First-principles data

Compound	Symmetry	Case	Functional	Remark	Result
orthorhombic NbTi3C4	Pmmm	under biaxial strain of +2.4% in the (001) plane	PBE	doubtful: the k-mesh, or the interpolation on it, may be too coarse	density of states within about 0.2 eV of the Fermi energy 0.258 states/eV per atom
Rb2O6BrCl	Cm	-	PBE	-	orientationally averaged effective hole mass (harmonic average) 2.362 mₑ